DFT results

CdTa$_{3}$P$_{2}$S$_{2}$ (space group P$\bar{6}$2m, hexagonal) was studied in r2SCAN meta-GGA, where its net spin moment equals 0.0 μB per atom.

Within r2SCAN+rVV10, In$_{3}$AuP$_{2}$Te$_{2}$ (space group P$\bar{4}$m2, tetragonal) is found to have a theoretical density of 6.15 g cm⁻³, a signed distance to the hull of all other phases (positive above) of 66 meV atom⁻¹, a cohesive energy of 3.25 eV per atom and a DOS(E$_{F}$) of 0.00 per eV per atom.

Within the study of doping limits (r2SCAN, against HSE06's band edges), ThCu2P2 (space group P-3m1) is found to have a VBM-referenced Fermi energy at the hole-doping limit of -0.34 eV and an n-type doping limit (E$_{CBM}$ − E$_{F}$) of -0.78 eV.

SnPbP$_{4}$N$_{8}$(100) surface (space group Cm, monoclinic) was studied in r2SCAN+rVV10 (remark: may be polar), where its specific surface energy equals 1.5 J/m^2.

Within HSEsol, LiBaCuSiTe4 (space group I-4) is found to have an E$_{form}$ of -0.8 eV per atom.

Ba$_{2}$C$_{3}$ (space group Pnnm, orthorhombic) was studied in r2SCAN+rVV10, where its V/N equals 20 Å^3/atom.

Within r2SCAN meta-GGA, PtPd$_{6}$CuS$_{8}$ (space group P$\bar{4}$, tetragonal) is found to have a V/N of 17 Å^3/atom.

MgZr2N (space group P63/mmc) was studied in r2SCAN meta-GGA, where its calculated band gap equals 0.0 eV.

HfCrMnO$_{7}$ (space group P$\bar{3}$, trigonal) was studied in r2SCAN+U+rVV10, where its E$_{form}$ equals -2.3 eV per atom.

V$_{32}$N$_{3}$(001) surface (space group P2/m, monoclinic) was studied in r2SCAN meta-GGA, where its specific surface energy equals 2.7 J/m^2.

Sn$_{3}$In$_{2}$Mg$_{3}$As$_{8}$ (space group P$\bar{4}$2m, tetragonal) was studied in r2SCAN+rVV10, where its calculated band gap equals 0.1 eV.

Within HSE06+MBD-FI (on r2SCAN+D4's structures), HfTe3 (space group P21/m) (scheme: MBD-FI, parts: layers) is found to have an exfoliation energy E$_{exf}$ from HSE06 with the MBD-FI dispersion correction of 23.7 meV Å⁻².

GaNi$_{6}$Te$_{2}$ (space group Cmmm, orthorhombic) was studied in r2SCAN meta-GGA, where its E$_{form}$ equals -0.1 eV per atom.

GaCo$_{3}$Ta$_{3}$SiAs (space group C222, orthorhombic) was studied in DD-r2SCANH with spin-orbit coupling, where its offset of the lowest direct gap above the band gap computed with DD-r²SCANH equals 0.03 eV.

Within r2SCAN meta-GGA, InMg$_{13}$Te$_{7}$Se$_{7}$(10$\bar{1}$7) surface (space group R3, rhombohedral) is found to have a specific surface energy of 0.5 J/m^2.

Within HSE06+D3, ZnBeTe2 (space group R3m) is found to have an E$_{form}$ of -0.5 eV per atom.